Calculated properties

According to PET-OMAD-S (machine-learned potential), SnSiGe (Cm, monoclinic) has a formation energy per atom of 0.1 eV atom⁻¹. At the DFT-r2SCAN level, Ti2CN (Pmmn, orthorhombic) (remark: doubtful: it includes the strain energy of another functional's geometry) shows a formation energy per atom of -1.5 eV atom⁻¹. According to PET-OMAD-S+D3(BJ) (machine-learned potential), Ga3Te2Se (C2/m, monoclinic) has a formation energy per atom of -0.3 eV atom⁻¹. According to DFT-PBE, a sheet of GaIn2S3 has a formation energy per atom of -0.6 eV atom⁻¹.